First-principles data

MgZn3C4N8 [C2] was studied in r²SCAN, where its effective mass of electrons equals 0.75 m₀. Sn3Cl8 [P21/c] was studied in DFT-LDA (remark: doubtful: it includes the strain energy of another functional's geometry), where its enthalpy of formation equals -1.08 eV atom⁻¹. A (110)-oriented surface of UNi2In [Fm-3m, No. 225] (4.5 Å slab) was studied in PBEsol+SOC, where its E_vac − EF equals 3.27 eV. Within AM05, a neutral vacant copper site (Va_{Cu}) in CrPt6Cu [Fm-3m, No. 225] (32-site supercell, all Δμ = 0 relative to the elemental phases) (remark: doubtful: it includes the strain energy of another functional's geometry) is found to have an energy of formation of 1.35 eV. A (10-11)-oriented surface of Ti2Au2C [R-3m, No. 166] (7.9 Å slab) was studied in GGA-PBEsol, where its E_vac − EF equals 3.81 eV. Neutral carbon in an interstitial position (C_{i}) in TiPdNi4 [F-43m, No. 216] (24 atoms/cell) was studied in r²SCAN, where its mean density of states in a window of roughly ±0.4 eV centred on EF equals 0.907 states/eV per atom. Within MACE-MPA-0 (machine-learned potential), Mg3Au2In4 [C2/m] (remark: doubtful: it relaxed to a cell whose proportions differ from the given one's by over 8%) is found to have a bulk modulus of 42 GPa. Ta5W4Ru [P4/mmm, No. 123] was studied in HSE (remark: doubtful: it includes the strain energy of another functional's geometry), where its enthalpy of formation equals -0.23 eV atom⁻¹. In2Te4S [C2/m, No. 12] was studied in r2SCAN0 (remark: doubtful: it includes the strain energy of another functional's geometry), where its mixing enthalpy with respect to C2/m In2Te5 and C2/m In2S5 equals 141.3 meV per atom. Within SevenNet-l3i5 (machine-learned potential), a neutral Pd vacancy (site 3 of 4) in Ta2VPd9 [P4/mmm] (24-atom cell, from the pure elements) (remark: not the ground state) is found to have an energy of formation of 1.91 eV. A (100)-oriented surface of Fe5O8 [C2/m, No. 12] (4.8 Å slab) was studied in HSE12s, where its largest on-site spin moment equals 3.757 μ_B. Within r²SCAN, a (11-20)-oriented surface of Ru2PtAg [R3m, No. 160] (5.4 Å slab) is found to have a mean density of states in a window of roughly ±0.2 eV centred on EF of 1.125 states/eV per atom.